Simulation summary

At the HSE06 level, SrNi3Ge2 (P63/mmc) (remark: not checked against measurements; this method has a lower state, which isn't used) shows a product of bulk resistivity and electron mean free path for current along a, with constant mean free path of 9.00 ×10⁻¹⁶ Ω m², a (ρ₀λ)_c, constant mean free path of 159 ×10⁻¹⁶ Ω m² and a direction-averaged ρ₀λ product (constant mean free path approximation) of 13.1 ×10⁻¹⁶ Ω m².

According to HISS, the nitrogen-on-oxygen substitutional defect in InGaZnO4 (amorphous, 3 K/ps cooling) (mean over sites, EF = Ec, versus ½N2 and ½O2) (remark: a learned potential made the glass; not checked against measurements, and a related check on crystals missed; a single hole may be bound too weakly) has an E_f (q = 0) of 4.80 eV.

At the ωB97M-V/SMD//B3LYP-D4 level, the aq. reaction producing HCl + Si(OH)2(GeH3)(OGeH3) from HOCl + Si(OH)2(GeH3)2 (1 M undissociated species in pure water, implicit solvent only) (remark: checked against only a few measurements) shows a Gibbs free energy of reaction at 25 °C of -385.3 kJ/mol and an electronic reaction energy ΔE of -390.2 kJ/mol.

At the r²SCAN + Landauer transport level, Mn at the Σ3 (111)[1-10] symmetric tilt grain boundary (coherent twin) in fcc Rh (substituting for Rh, 1.33 solute atoms per nm²) (remark: this method missed its lab check on pure metals' clean boundaries; what a magnetic solute adds depends strongly on the functional; may not be converged) shows a spin-up channel area-specific resistance of 0.242 fΩ m² and a spin-down RA product of 0.297 fΩ m².

At the r²SCAN level, Si on N's site at the I1 stacking fault on (0001) in InN (P63mc) (charge -1) (remark: not checked against measurements) shows a dopant segregation energy at the site closest to the fault plane, taken from the side of the polar fault with the lower dopant energy, negative values meaning segregation is favored of -0.086 eV.

According to r²SCAN+rVV10//rev-vdW-DF2, ZnCl_ads on ruthenium (0001) (remark: the same calculation in rev-vdW-DF2 missed its lab check; some starts fell apart, so it may be short-lived) has a formation energy with Zn(s), HCl(g) and H2(g) as reference states of -1.72 eV.

According to PBE0-D3(BJ)//ωB97X-D3(BJ), the gas-phase DI process e⁻ + RuCl2(CO)3 → 2e⁻ + RuCl2(CO)2⁺ + CO (remark: not checked against measurements; a ground state's spin is unsure) has a thermodynamic threshold energy at 0 K of 10.75 eV.

At the LDA level, tetragonal (P42/nmc) ZrO2 with Ag on 6.25% of the cation sites and compensating vacancies on 4.69% of the O sites (stress-free, one quasi-random Zr30Ag2O61 cell) (remark: the same calculation in r2SCAN+rVV10 missed its lab check; functionals disagree widely) shows a direction-averaged clamped-strain static permittivity of 38.3, a smallest principal component of the clamped static dielectric tensor of 23.7, a middle principal static relative permittivity at fixed strain of 38.4 and a largest principal static dielectric constant at fixed strain of 52.7.

According to LAK, Lu5Au2Te2 (Cmce) (r2SCAN-relaxed structure, b < c < a) (remark: without dispersion, so weakly bound layers or chains may lie too far apart) has a product of bulk resistivity and electron mean free path for current along a, with constant mean free path of 82.6 ×10⁻¹⁶ Ω m², a ρ₀λ product along b (constant mean free path approximation) of 32.4 ×10⁻¹⁶ Ω m², a (ρ₀λ)_c, constant mean free path of 25.5 ×10⁻¹⁶ Ω m² and a ρλ (constant λ, from direction-averaged σ) of 36.5 ×10⁻¹⁶ Ω m².

According to LDA on r²SCAN+rVV10 geometries, a free-standing (011) film of 8 cation layers cut from monoclinic (P21/c) Hf0.5Zr0.5O2 (Hf and Zr in alternate planes, at -1.5% biaxial strain, bare) (remark: not checked against measurements) has an E_surf (mean of both faces, relative to the equally strained crystal) of 1.84 J/m2, an energy relative to the unstrained bulk monoclinic (P21/c) phase of 522.1 meV per cation, an energy of the equally strained parent crystal relative to the unstrained bulk monoclinic (P21/c) phase of -1.1 meV per cation and a size of the vacuum-level shift from one face to the other of 0.12 eV.

According to DD-RSH-CAM, rhenium substituting for tin in rutile stannic oxide (remark: spin-orbit coupling matters here, and is left out; less sure for a partly filled d or f shell; the host's gap may be too wide) has a triple donor level (3+/2+) above Ev of 0.99 eV, a triple donor level (3+/2+) below Ec of 3.15 eV, a double donor level (2+/+) above Ev of 2.36 eV, a double donor level (2+/+) below Ec of 1.78 eV, a donor level (+/0) above Ev of 3.04 eV and a donor level (+/0) below Ec of 1.10 eV.

According to r²SCAN+rVV10//rev-vdW-DF2, atomic Ti adsorbed on Si-terminated C54-TiSi2(111) precovered with 2.2 Ti(Cp) per nm² (slab area 1.82 × 10⁻¹⁴ cm² per cell) (remark: the same calculation in rev-vdW-DF2 missed its lab check on clean surfaces; the program warned about an electronic state; the clean surface's cell may differ in width) has an adsorption energy penalty vs. the clean surface (positive = weaker binding) of 0.25 eV.

At the HISS level, oxygen interstitial (O_i) in a-In-Ga-Zn-O with In:Ga:Zn = 4:1:1 (at a site where it rests at charge 0 as a peroxide ion, with O bonded to In at 2.15 Å, In at 2.37 Å, and O bonded to In at 2.15 Å, In at 2.28 Å, In at 2.38 Å, Fermi level at the conduction band minimum, against ½O2) (remark: a learned potential made the glass; not checked against measurements, and a related check on crystals missed; one site in one model) shows an E_f (q = 0) of 0.75 eV and an E_f (q = -2) of -0.77 eV.

At the r²SCAN on HSE06 geometries level, a pair made of substitutional zinc and substitutional gallium in silicon-I (charge 0, spin 1/2, about Cs symmetry, nucleus: Ga with 3 Si at 2.36 to 2.38 Å, part of the defect, 4.12 Å from the atom with the most spin) (remark: probably depends on the cell's size) shows a Voronoi spin population of the atom of 0.012 electrons.

At the PBEsol (partly with r²SCAN force constants) + T-matrix and Boltzmann transport level, fluorine substituting for arsenic in B3 aluminum arsenide (charge state +2, off-center F, free-carrier scattering neglected, defect concentration 1×10²⁰ cm⁻³) (remark: the same calculation in r2SCAN missed its lab check on dopants that give free carriers; the defect's scattering is probably a little low) shows a mean phonon-defect scattering rate at 0.5 THz (force-constant perturbation only) of 0.11 ns⁻¹, a mean phonon-defect scattering rate at 1 THz (force-constant perturbation only) of 2.5 ns⁻¹, a mean phonon-defect scattering rate at 1.5 THz (force-constant perturbation only) of 27 ns⁻¹, a mean phonon-defect scattering rate at 2 THz (force-constant perturbation only) of 150 ns⁻¹, a mean phonon-defect scattering rate at 3 THz (force-constant perturbation only) of 110 ns⁻¹ and a mean phonon-defect scattering rate at 4 THz (force-constant perturbation only) of 110 ns⁻¹.

At the r²SCAN-D4//ωB97X-D3(BJ) level, the gas-phase dissociative electron attachment e⁻ + AlCl2(OPh) → AlCl(OPh)⁻ + Cl (remark: not checked against measurements) shows a thermodynamic threshold energy at 0 K of 2.84 eV.